GGA-PBEsol predicts that tetragonal TcZn8Si7Sb16 (I-4) has a crystallographic density D_x of 5.31 g/cm^3, a ΔE vs. competing phases of 171 meV atom⁻¹ and a total density of states (TDOS) at E_F of 0.13 per eV per atom. r²SCAN gives orthorhombic Y3Ni2Al9 (031) (Immm) (treated as non-magnetic) a surface energy σ of 1.47 J m⁻². r²SCAN predicts that tetragonal MnSb2O4 (P42/mbc) has a net magnetization of 0.00 μ_B/atom. r²SCAN gives a F interstitial defect in hexagonal Sc5Si3 (P63/mcm) a binding energy of a single interstitial F atom of 5.40 eV, a volume change on inserting one F atom of -2.4 Å^3 and a ΔM_tot of the cell on adding one F atom of 0.00 μB. r²SCAN predicts that trigonal Na8Tl7PbNi8F48 (P3) has an E_f of -2.31 eV atom⁻¹. r2SCAN+rVV10 gives orthorhombic In3PTe2Se (Pmn21) a cell volume per atom of 31.2 A^3/atom. r²SCAN predicts that tetragonal V2In (P4/nmm) has an E_f of 0.05 eV atom⁻¹. r²SCAN predicts that the (-111) surface of Ni7PdSi8 (P-1) (no spin) has a WF of 4.60 eV. r2SCAN+U+rVV10 predicts that rhombohedral Tl2BaO2 (R-3m) has a shear modulus G of 15 GPa and a Young's modulus E of 40 GPa. HSE06, as a correction to r2SCAN+rVV10 gives monoclinic BiBO3 (010) (P21/c) (against: water) (remark: about 1.0 eV less on a face of like energy) an ionisation energy calculated with HSE06 of 6.48 eV and an electron affinity (EA) from the HSE06 hybrid functional of 2.01 eV. r²SCAN gives monoclinic Sr6Ca2Co5Fe3O24 (P2) a largest atomic magnetic moment of 2.92 μB, a volume magnetization μ_0M of 0.66 T, an absolute spin polarisation at the Fermi level of 17 % and an energy of the lowest non-ferromagnetic order relative to the ferromagnetic state of 10 meV per magnetic atom. r2SCAN+D4 gives UNBr (R-3m) (remark: the magnetic order is undecided) a largest atomic magnetic moment of 1.59 μB, a volume magnetization μ_0M of 0.36 T, an absolute spin polarisation at the Fermi level of 100 % and an energy of the lowest non-ferromagnetic order relative to the ferromagnetic state of 0.0 meV per magnetic atom.